formula; symmetry; case; functional; result
rock-salt TiN; Fm-3m; +1.5% biaxial strain in the (001) plane, other dimensions held; MEAM (force field); "strain energy 9.633 meV per atom; half-trace of the in-plane stress tensor (compression negative) 10.27 GPa"
Fe₃Co₆InAl₂; Immm; biaxially strained by -1.2% in the (001) plane; MACE-MPA-0 (machine-learned potential); "strain energy 4.546 meV per atom; half-trace of the in-plane stress tensor (compression negative) -5.118 GPa"
PbSrHf₂O₆; Pmm2; +1.5% [010]/[100] shear strain; SevenNet-l3i5 (machine-learned potential); "strain energy 0.764 meV per atom; shearing stress 1.131 GPa"
ordered Si₀.₅Ge₀.₅C; P6̄m2; biaxially strained by -2.25% in the (101̄0) plane; rev-vdW-DF2; "strain energy 11.16 meV per atom; half-trace of the in-plane stress tensor (compression negative) -5.372 GPa"
Sn₃CGe₂; I4̄m2; biaxially strained by +2.25% in the (001) plane; MACE-MPA-0 (machine-learned potential); "strain energy 6.378 meV per atom; half-trace of the in-plane stress tensor (compression negative) 1.827 GPa"
orthorhombic tridymite (silica); C222₁; biaxially strained by -1.6% in the (100) plane; DFT (PBEsol); "strain energy 2.741 meV per atom; half-trace of the in-plane stress tensor (compression negative) -1.354 GPa"
MgZnS2; Cm; +2.4% biaxial strain in the (001) plane, other dimensions held; DFT (r2SCAN); "strain energy 11.23 meV per atom; half-trace of the in-plane stress tensor (compression negative) 3.510 GPa"
ordered Zr₀.₅Ti₀.₅O₂; I4̄m2; under uniaxial strain of +3% in the [001] direction, other dimensions fixed; rigid-ion Morse (force field); "strain energy 8.527 meV per atom; axial stress under uniaxial loading (tensile positive) 6.903 GPa"